## Ti4GaAs (space group P4/mcc, no. 124)
r2SCAN results
dNN(As–As): 2.55 Å
dNN(Ga–Ga): 2.55 Å
dNN(Ti–Ti): 2.64 Å

## Cu2ZnB2O6 (space group P21/c)
r2SCAN results
B0: 78 GPa

## TaNb14W (space group Cmmm)
r2SCAN results
optical dielectric constant (real part, 633 nm): -1.7
ε2 at 633 nm: 19

## CeBiNpN2 (space group I4mm)
r2SCAN results
optical dielectric constant (real part, 633 nm): 1.6
ε2 at 633 nm: 12

## Rb2SrPa2O7 (space group I4/mmm)
r2SCAN results
modulus of the strontium nuclear quadrupole coupling e²Qq/h: 1.37 MHz
highest ν_NQR(Sr): 0.228 MHz
electric field gradient (EFG) Vzz at protactinium nuclei: -3.34 ×10²¹ V/m²
(Vxx − Vyy)/Vzz at the Pa site: 0.00

## Li3PO4 (space group Pnma)
r2SCAN results
r²SCAN bandgap excluding SOC: 6.70 eV
experimental value: band gap = 8.0 eV (γ, single crystal)

## C12H12Br2CdN2 (space group C2/c)
r2SCAN+rVV10 results
nearest-neighbour H–C distance: 1.08 Å
nearest-neighbour N–C distance: 1.33 Å
dNN(C–C): 1.38 Å
nearest-neighbour N–Cd distance: 2.35 Å
nearest-neighbour Cd–Br distance: 2.71 Å

## NaLi2PbF8 (space group P2/m, no. 10)
r2SCAN results
saturation magnetisation μ_0M_s: 0.079 T

## Y2BiTeO8 (space group Cmmm, no. 65)
r2SCAN results
formation energy per atom: -2.3 eV per atom

## Na2LiSb (space group P63/mmc, no. 194)
r2SCAN+rVV10 results
mean Bader effective charge QB of Na: 0.78 e
mean Bader effective charge QB of Li: 0.86 e
mean Bader effective charge QB of Sb: -2.43 e

## Hf4CoSi (space group P4/mcc, no. 124)
r2SCAN results
cell volume per atom: 18 A^3/atom

## Ba3Pd7In2 (space group R-3m, no. 166)
r2SCAN results
ε2^inter(3 eV): 9.9
ε2^inter(5 eV): 5.6

## (NH4)2ReI6 (space group P4/mnc, no. 128)
r2SCAN+rVV10 results
electric field gradient (EFG) Vzz at nitrogen nuclei: -0.064 ×10²¹ V/m²
(Vxx − Vyy)/Vzz at the N site: 0.28
modulus of the nitrogen nuclear quadrupole coupling e²Qq/h: 0.032 MHz
highest ν_NQR(N): 0.026 MHz
electric field gradient (EFG) Vzz at hydrogen nuclei: 3.04 ×10²¹ V/m²
(Vxx − Vyy)/Vzz at the H site: 0.01

## Pd4AgZn3 (space group Pmmm)
r2SCAN results
elastic stiffness C44: 44.5 GPa
elastic stiffness C55: 87.0 GPa
elastic stiffness C66: 82.6 GPa

## Sr2AgAu3Al4 (space group P-4m2, no. 115)
r2SCAN results
ρλ figure of merit along the worst transport axis: 37.3 ×10⁻¹⁶ Ω m²

## Fe2IrO6 (space group P42/mnm, no. 136)
HSE06 results
magnitude of the largest Fe magnetic moment within atomic spheres: 3.93 Bohr magnetons
magnitude of the largest Ir magnetic moment within atomic spheres: 1.10 Bohr magnetons
magnitude of the largest O magnetic moment within atomic spheres: 0.14 Bohr magnetons

## AgNb3O8 (space group Ibam)
r2SCAN shifted to the HSE06 gap results
direct optical absorption onset E_onset at 1 μm⁻¹: 3.08 eV
calculated absorption onset relative to the band gap: 0.04 eV
direct optical absorption onset E_onset at 10 μm⁻¹: 3.83 eV
direct optical absorption coefficient α at λ = 589 nm: 0.00 per μm
ideal solar cell efficiency for a 0.5 μm thick absorber with direct absorption only: 3.6 %

## Rb2KEuF6 (space group P21/c)
r2SCAN results
net magnetic moment μ: 0.6 μB per atom

## C10H12N2O3S (space group P-1, no. 2)
r2SCAN+rVV10 results
nearest-neighbour H–N distance: 1.03 Å
nearest-neighbour C–H distance: 1.08 Å
nearest-neighbour C–O distance: 1.23 Å
dNN(C–C): 1.38 Å
nearest-neighbour C–N distance: 1.39 Å
nearest-neighbour O–S distance: 1.43 Å

## BeSe (space group P63/mmc)
r2SCAN results
nearest-neighbour Be–Se distance: 2.46 Å

## FeV5O12 (space group P1, no. 1)
HSE06 results
magnitude of the largest Fe magnetic moment within atomic spheres: 3.42 Bohr magnetons
magnitude of the largest V magnetic moment within atomic spheres: 1.87 Bohr magnetons

## Mg8NiGa2 (space group C2/m, no. 12)
r2SCAN results
Bader volume averaged over Mg sites: 8.1 Å³
Bader volume averaged over Ni sites: 52.4 Å³
Bader volume averaged over Ga sites: 47.5 Å³

## Tb7MnI12 (space group R-3, no. 148)
r2SCAN+rVV10 results
remark: 4f levels left out
energy above the ground-state hull: 3 meV/atom
density: 6.10 g/cc
total magnetic moment without the 4f contribution: 0.00 μB per formula unit

## Co14NiGe (space group Amm2, no. 38)
r2SCAN results
dNN(Co–Co): 2.42 Å
nearest-neighbour Co–Ni distance: 2.46 Å
nearest-neighbour Ni–Ge distance: 2.48 Å